Relaxed structures from a DFT study of SiH2I2 adsorbed on Si-terminated CoSi2(111) precovered with 0.7 iPr-dad per nm²

They can include metastable forms and reference structures, such as a clean host or a free molecule. Learned potentials proposed many of the starting structures, and made any amorphous part.

A slab (C8Co48H18I2N2Si97), relaxed in rev-vdW-DF2 with the first 72 atoms held:
175
Lattice="13.1029 0 0 -6.5515 11.3475 0 0 0 30" pbc="T T F"
Si 4.368 0 6
Si 10.919 0 6
Si 1.092 1.891 6
Si 7.643 1.891 6
Si -2.184 3.783 6
Si 4.368 3.783 6
Si 1.092 5.674 6
Si 7.643 5.674 6
Si -2.184 7.565 6
Si 4.368 7.565 6
Si -5.46 9.456 6
Si 1.092 9.456 6
Co 2.184 0 6.772
Co 8.735 0 6.772
Co -1.092 1.891 6.772
Co 5.46 1.891 6.772
Co 2.184 3.783 6.772
Co 8.735 3.783 6.772
Co -1.092 5.674 6.772
Co 5.459 5.674 6.772
Co -4.368 7.565 6.772
Co 2.184 7.565 6.772
Co -1.092 9.456 6.772
Co 5.459 9.456 6.772
Si 0 0 7.544
Si 6.551 0 7.544
Si 3.276 1.891 7.544
Si 9.827 1.891 7.544
Si 0 3.783 7.544
Si 6.551 3.783 7.544
Si -3.276 5.674 7.544
Si 3.276 5.674 7.544
Si 0 7.565 7.544
Si 6.551 7.565 7.544
Si -3.276 9.456 7.544
Si 3.276 9.456 7.544
Si 2.184 0 9.088
Si 8.735 0 9.088
Si -1.092 1.891 9.088
Si 5.46 1.891 9.088
Si 2.184 3.783 9.088
Si 8.735 3.783 9.088
Si -1.092 5.674 9.088
Si 5.459 5.674 9.088
Si -4.368 7.565 9.088
Si 2.184 7.565 9.088
Si -1.092 9.456 9.088
Si 5.459 9.456 9.088
Co 0 0 9.861
Co 6.551 0 9.861
Co 3.276 1.891 9.861
Co 9.827 1.891 9.861
Co 0 3.783 9.861
Co 6.551 3.783 9.861
Co -3.276 5.674 9.861
Co 3.276 5.674 9.861
Co 0 7.565 9.861
Co 6.551 7.565 9.861
Co -3.276 9.456 9.861
Co 3.276 9.456 9.861
Si 4.368 0 10.633
Si 10.919 0 10.633
Si 1.092 1.891 10.633
Si 7.643 1.891 10.633
Si -2.184 3.783 10.633
Si 4.368 3.783 10.633
Si 1.092 5.674 10.633
Si 7.643 5.674 10.633
Si -2.184 7.565 10.633
Si 4.368 7.565 10.633
Si -5.46 9.456 10.633
Si 1.092 9.456 10.633
Si 13.08 0.005 12.188
Si 3.251 1.89 12.186
Si 9.828 1.884 12.181
Si -0.005 3.778 12.183
Si 6.56 3.763 12.186
Si -3.265 5.659 12.188
Si 3.277 5.671 12.178
Si 0.014 7.586 12.184
Si 6.554 7.563 12.179
Si -3.276 9.452 12.18
Si 3.283 9.478 12.185
Si -0.002 11.345 12.182
Co 4.359 0 12.923
Co 4.368 3.777 12.926
Co 1.092 5.675 12.916
Co 7.644 5.669 12.923
Co -2.175 7.563 12.93
Co 4.367 7.568 12.921
Co -5.461 9.458 12.919
Co 10.908 0.022 13.006
Co 1.061 1.89 12.96
Co 7.654 1.863 12.956
Co 10.928 3.757 12.959
Co 1.108 9.484 12.966
Si 5.451 1.884 13.699
Si 2.179 3.782 13.704
Si 8.737 3.774 13.702
Si -1.087 5.672 13.701
Si 5.464 5.667 13.696
Si -4.366 7.561 13.697
Si 2.188 7.572 13.691
Si -1.091 9.461 13.705
Si 5.459 9.455 13.694
Si -4.38 11.345 13.706
Si 8.739 0.006 13.824
Si 12.009 1.892 13.816
Si 4.353 0.003 15.224
Si 4.37 3.789 15.235
Si 1.107 5.677 15.217
Si 7.636 5.681 15.235
Si 4.389 7.522 15.215
Si -2.183 7.568 15.24
Si -5.449 9.446 15.222
Si 10.909 0.018 15.321
Si 1.071 1.892 15.277
Si 7.617 1.877 15.263
Si 10.911 3.777 15.27
Si 1.108 9.466 15.28
Co 5.44 1.901 15.999
Co 2.2 3.778 16.005
Co 8.721 3.789 15.996
Co -1.093 5.668 15.997
Co 5.464 5.664 16.002
Co -4.369 7.57 16
Co 2.19 7.555 15.985
Co 5.451 9.445 15.977
Co -1.09 9.456 16.001
Co -4.362 11.346 16.011
Co 8.738 0.027 16.237
Co -1.085 1.909 16.212
Si 6.465 0.022 16.652
Si 3.278 1.888 16.703
Si 9.732 1.964 16.741
Si 6.55 3.784 16.698
Si 0.068 3.854 16.651
Si 3.277 5.673 16.694
Si 9.815 5.691 16.66
Si -0.001 7.548 16.664
Si 6.552 7.569 16.677
Si 3.309 9.36 16.675
Si -3.272 9.457 16.689
Si -6.502 11.279 16.663
N 10.869 1.895 18.148
N 2.812 10.427 18.084
H 0.945 9.531 18.344
H -2.195 3.971 18.362
C 3.955 10.861 18.827
C 11.131 0.702 18.851
C 10.945 3.107 19.045
C 1.735 9.911 19.013
H 7.4 0.546 19.233
H 0.023 2.955 19.228
H -4.857 9.239 19.231
H 2.693 7.964 19.269
H 8.791 3.162 19.369
H 12.004 0.758 19.508
H 4.403 10.088 19.46
C -0.859 3.188 19.845
C 2.208 8.742 19.879
C 1.169 11.046 19.859
C 9.721 3.157 19.958
I -2.257 7.484 20.082
H -0.744 4.216 20.219
I 6.912 6.438 20.18
Si -4.573 8.281 20.335
H 1.331 8.287 20.363
H 0.295 10.685 20.421
H 8.47 0.064 20.577
H 9.706 2.296 20.643
H 9.746 4.079 20.559
H -0.865 2.517 20.718
H 2.896 9.06 20.676
H -4.7 8.902 21.681

A slab (C8Co48H18I2N2Si97), relaxed in rev-vdW-DF2 with the first 72 atoms held:
175
Lattice="13.1029 0 0 -6.5515 11.3475 0 0 0 30" pbc="T T F"
Si 4.368 0 6
Si 10.919 0 6
Si 1.092 1.891 6
Si 7.643 1.891 6
Si -2.184 3.783 6
Si 4.368 3.783 6
Si 1.092 5.674 6
Si 7.643 5.674 6
Si -2.184 7.565 6
Si 4.368 7.565 6
Si -5.46 9.456 6
Si 1.092 9.456 6
Co 2.184 0 6.772
Co 8.735 0 6.772
Co -1.092 1.891 6.772
Co 5.46 1.891 6.772
Co 2.184 3.783 6.772
Co 8.735 3.783 6.772
Co -1.092 5.674 6.772
Co 5.459 5.674 6.772
Co -4.368 7.565 6.772
Co 2.184 7.565 6.772
Co -1.092 9.456 6.772
Co 5.459 9.456 6.772
Si 0 0 7.544
Si 6.551 0 7.544
Si 3.276 1.891 7.544
Si 9.827 1.891 7.544
Si 0 3.783 7.544
Si 6.551 3.783 7.544
Si -3.276 5.674 7.544
Si 3.276 5.674 7.544
Si 0 7.565 7.544
Si 6.551 7.565 7.544
Si -3.276 9.456 7.544
Si 3.276 9.456 7.544
Si 2.184 0 9.088
Si 8.735 0 9.088
Si -1.092 1.891 9.088
Si 5.46 1.891 9.088
Si 2.184 3.783 9.088
Si 8.735 3.783 9.088
Si -1.092 5.674 9.088
Si 5.459 5.674 9.088
Si -4.368 7.565 9.088
Si 2.184 7.565 9.088
Si -1.092 9.456 9.088
Si 5.459 9.456 9.088
Co 0 0 9.861
Co 6.551 0 9.861
Co 3.276 1.891 9.861
Co 9.827 1.891 9.861
Co 0 3.783 9.861
Co 6.551 3.783 9.861
Co -3.276 5.674 9.861
Co 3.276 5.674 9.861
Co 0 7.565 9.861
Co 6.551 7.565 9.861
Co -3.276 9.456 9.861
Co 3.276 9.456 9.861
Si 4.368 0 10.633
Si 10.919 0 10.633
Si 1.092 1.891 10.633
Si 7.643 1.891 10.633
Si -2.184 3.783 10.633
Si 4.368 3.783 10.633
Si 1.092 5.674 10.633
Si 7.643 5.674 10.633
Si -2.184 7.565 10.633
Si 4.368 7.565 10.633
Si -5.46 9.456 10.633
Si 1.092 9.456 10.633
Si 3.273 1.884 12.181
Si 9.826 1.894 12.185
Si 0.01 3.8 12.188
Si 6.549 3.782 12.18
Si 3.272 5.676 12.18
Si 9.823 5.671 12.181
Si 0.004 7.561 12.185
Si 6.528 7.564 12.188
Si 3.273 9.448 12.178
Si -3.281 9.455 12.183
Si 0.011 11.328 12.189
Si 6.544 11.345 12.18
Co 1.086 1.886 12.926
Co 7.639 1.893 12.93
Co -2.179 3.786 12.934
Co 4.364 3.777 12.928
Co 7.637 5.675 12.932
Co -2.187 7.562 12.923
Co 7.633 9.455 12.936
Co -2.18 11.344 12.934
Co 4.362 11.344 12.939
Co 1.104 5.696 12.975
Co 4.34 7.563 12.986
Co 1.105 9.429 12.966
Si -1.092 1.895 13.706
Si 5.464 1.881 13.709
Si 2.184 3.78 13.696
Si 8.735 3.783 13.71
Si -1.093 5.679 13.715
Si 5.452 5.667 13.691
Si 8.728 7.563 13.7
Si -1.094 9.447 13.698
Si 5.45 9.458 13.695
Si -4.369 11.346 13.711
Si 2.184 11.341 13.7
Si 2.185 7.57 13.831
Si 4.366 0.006 15.246
Si 1.095 1.881 15.236
Si 7.636 1.904 15.241
Si 4.385 3.731 15.225
Si -2.187 3.796 15.244
Si 7.647 5.671 15.246
Si -2.2 7.569 15.229
Si -5.447 9.46 15.242
Si 10.909 0.009 15.261
Si 1.105 5.682 15.289
Si 4.346 7.573 15.313
Si 1.107 9.435 15.296
Co 8.724 0.014 15.986
Co -1.096 1.898 16.005
Co 5.465 1.878 16.023
Co 2.185 3.766 15.986
Co 8.733 3.794 16.017
Co -1.095 5.679 16.016
Co 5.445 5.653 15.973
Co -4.367 7.565 16.003
Co -1.099 9.466 15.986
Co 5.47 9.471 15.967
Co -4.361 11.34 16.02
Co 2.196 7.583 16.247
Si 6.554 7.551 16.633
Si 0.018 0.025 16.664
Si 3.273 1.887 16.699
Si 9.819 1.909 16.657
Si -0.003 3.773 16.667
Si 6.55 3.779 16.694
Si 3.307 5.568 16.682
Si -3.274 5.684 16.712
Si -0.08 7.588 16.656
Si -3.269 9.449 16.689
Si 0.005 11.343 16.694
Si 3.244 9.547 16.812
N 2.816 6.615 18.084
H 0.953 5.702 18.339
N 3.72 9.52 18.536
H 10.289 0.244 18.571
C 3.935 7.096 18.853
C 1.737 6.092 19.009
C 4.242 8.385 19.115
H 7.554 8.931 19.07
H 0.823 8.061 19.228
H 2.71 4.155 19.266
C 3.754 10.782 19.321
H 4.532 6.331 19.355
H 1.589 10.826 19.526
H 5.924 10.801 19.56
H 5.05 8.54 19.837
C 2.232 4.936 19.878
C 1.149 7.215 19.854
I 7.741 5.873 20.145
I -2.524 8.783 20.22
C 2.483 10.897 20.163
C 5.016 10.966 20.16
Si 8.176 8.289 20.261
H 1.37 4.48 20.388
H 0.275 6.838 20.405
H 11.594 0.655 20.528
H 1.886 7.589 20.581
H 9.01 0.519 20.685
H 2.939 5.273 20.65
H 2.442 10.095 20.917
H 5.04 10.304 21.04
H 7.613 8.798 21.542

A slab (C8Co48H18I2N2Si97), relaxed in rev-vdW-DF2 with the first 72 atoms held:
175
Lattice="13.1029 0 0 -6.5515 11.3475 0 0 0 30" pbc="T T F"
Si 4.368 0 6
Si 10.919 0 6
Si 1.092 1.891 6
Si 7.643 1.891 6
Si -2.184 3.783 6
Si 4.368 3.783 6
Si 1.092 5.674 6
Si 7.643 5.674 6
Si -2.184 7.565 6
Si 4.368 7.565 6
Si -5.46 9.456 6
Si 1.092 9.456 6
Co 2.184 0 6.772
Co 8.735 0 6.772
Co -1.092 1.891 6.772
Co 5.46 1.891 6.772
Co 2.184 3.783 6.772
Co 8.735 3.783 6.772
Co -1.092 5.674 6.772
Co 5.459 5.674 6.772
Co -4.368 7.565 6.772
Co 2.184 7.565 6.772
Co -1.092 9.456 6.772
Co 5.459 9.456 6.772
Si 0 0 7.544
Si 6.551 0 7.544
Si 3.276 1.891 7.544
Si 9.827 1.891 7.544
Si 0 3.783 7.544
Si 6.551 3.783 7.544
Si -3.276 5.674 7.544
Si 3.276 5.674 7.544
Si 0 7.565 7.544
Si 6.551 7.565 7.544
Si -3.276 9.456 7.544
Si 3.276 9.456 7.544
Si 2.184 0 9.088
Si 8.735 0 9.088
Si -1.092 1.891 9.088
Si 5.46 1.891 9.088
Si 2.184 3.783 9.088
Si 8.735 3.783 9.088
Si -1.092 5.674 9.088
Si 5.459 5.674 9.088
Si -4.368 7.565 9.088
Si 2.184 7.565 9.088
Si -1.092 9.456 9.088
Si 5.459 9.456 9.088
Co 0 0 9.861
Co 6.551 0 9.861
Co 3.276 1.891 9.861
Co 9.827 1.891 9.861
Co 0 3.783 9.861
Co 6.551 3.783 9.861
Co -3.276 5.674 9.861
Co 3.276 5.674 9.861
Co 0 7.565 9.861
Co 6.551 7.565 9.861
Co -3.276 9.456 9.861
Co 3.276 9.456 9.861
Si 4.368 0 10.633
Si 10.919 0 10.633
Si 1.092 1.891 10.633
Si 7.643 1.891 10.633
Si -2.184 3.783 10.633
Si 4.368 3.783 10.633
Si 1.092 5.674 10.633
Si 7.643 5.674 10.633
Si -2.184 7.565 10.633
Si 4.368 7.565 10.633
Si -5.46 9.456 10.633
Si 1.092 9.456 10.633
Si 0.016 0.021 12.184
Si 3.285 1.911 12.184
Si 9.827 1.886 12.18
Si 0.001 3.78 12.182
Si 6.529 3.786 12.188
Si 3.278 5.666 12.181
Si 9.805 5.675 12.186
Si 0.01 7.545 12.186
Si 6.546 7.562 12.183
Si 3.286 9.442 12.188
Si -3.273 9.453 12.179
Si 0.002 11.341 12.178
Co 4.369 0 12.924
Co 7.64 1.888 12.917
Co 10.912 3.783 12.921
Co -2.18 7.562 12.929
Co 1.093 9.449 12.924
Co -5.459 9.457 12.916
Co 4.378 11.345 12.93
Co 1.111 1.919 12.966
Co 4.357 3.804 13.007
Co 1.104 5.646 12.956
Co 7.613 5.674 12.957
Co 4.377 7.541 12.959
Si 2.189 0.006 13.692
Si -1.088 1.895 13.702
Si 5.459 1.889 13.694
Si 8.723 3.778 13.693
Si -1.099 5.667 13.699
Si 2.185 7.556 13.703
Si 8.733 7.565 13.704
Si -1.086 9.449 13.707
Si 5.466 9.454 13.703
Si 2.186 11.341 13.696
Si 2.189 3.789 13.824
Si 5.458 5.675 13.814
Si 10.922 0.002 15.24
Si 7.651 1.875 15.22
Si 10.907 3.784 15.224
Si -2.177 7.575 15.237
Si -5.442 9.46 15.217
Si 1.085 9.462 15.235
Si -2.158 11.303 15.22
Si 1.111 1.901 15.28
Si 4.358 3.801 15.321
Si 1.067 5.659 15.263
Si 7.622 5.675 15.273
Si 4.36 7.56 15.27
Co 8.735 0.002 15.999
Co -1.086 1.892 15.996
Co 5.451 1.88 15.977
Co 8.739 3.778 15.988
Co -1.111 5.683 16
Co -4.349 7.56 16.004
Co 2.171 7.571 15.997
Co -1.083 9.447 16.022
Co 5.461 9.451 16.001
Co -4.36 11.336 15.986
Co 2.188 3.811 16.239
Co 5.468 5.693 16.21
Si 6.623 7.636 16.649
Si 6.555 0.005 16.695
Si 3.308 1.796 16.675
Si 9.833 1.893 16.675
Si 6.604 3.715 16.655
Si -0.086 3.803 16.656
Si 3.183 5.748 16.744
Si 9.829 5.668 16.692
Si 0.001 7.564 16.702
Si -3.276 9.455 16.698
Si 3.266 9.473 16.66
Si 6.554 11.331 16.664
N 2.815 2.864 18.083
N 4.328 5.675 18.145
H 0.942 1.979 18.354
H 4.388 7.75 18.358
C 3.961 3.295 18.824
C 4.59 4.481 18.847
C 1.739 2.353 19.017
C 4.42 6.887 19.042
H 0.855 4.337 19.244
H 6.601 6.705 19.214
H 2.689 0.402 19.269
H 8.121 1.513 19.284
H 2.27 6.96 19.378
H 4.409 2.52 19.455
H 5.465 4.534 19.5
C 5.725 6.955 19.834
C 2.209 1.181 19.881
C 1.187 3.491 19.867
C 3.203 6.951 19.962
I 4.323 11.331 20.087
H 5.86 7.983 20.2
I 10.03 3.955 20.277
H 1.329 0.731 20.366
Si 9.112 1.678 20.383
H 0.322 3.134 20.445
H 1.948 3.859 20.572
H 3.239 7.875 20.559
H 2.899 1.497 20.678
H 3.184 6.093 20.651
H 5.716 6.29 20.711
H 8.511 1.485 21.73
